Simulation summary

Calculations on the B–B complex (B_Si–B_Si) in 4H-silicon carbide (4H, q = 0, C1 defect symmetry) with r²SCAN yield a length of the shortest B–C bond at the defect center of 1.604 Å, an average distance to 3 neighbouring C atoms from the defect B whose closest C is further away of 1.640 Å and a total spin moment m_spin of 0 μ_B.